Computed values

compound, space group, case, theory, remark, enthalpy relative to the I41/amd structure [meV/atom]
LaVO4, I41/a, at 1.5 GPa, SCAN, doubtful: it includes the strain energy of another functional's geometry, -9.240